First-principles data

transition-state theory on ωB97M-V//r2SCAN+rVV10 gives the reaction Ru(chd)(CO)3 → Ru(chd)(CO)2* + CO (Ru(chd)(CO)3 = tricarbonyl(1,3-cyclohexadiene)ruthenium) at a full inhibitor layer of (dimethylamino)trimethylsilane (bound by SiMe3(NMe2) + H* → SiC3H9* + C2H7N; 2.8 per nm²) on amorphous SiO2 with 4.1 OH/nm² (1.45 nm² periodic slab, gas held at 10 Pa) (remark: not checked against measurements; from a constrained structure, not a true saddle; one patch of a glass that a learned potential made; the slab has a lower form; with estimated vibrations) an Arrhenius activation energy at 250 °C, relative to the adsorbed state of 1.86 eV, a log10(k/s⁻¹) from the adsorbed state at 250 °C of -4.0 and a log10 of the probability of reaction per gas-surface collision at 250 °C of -17.0.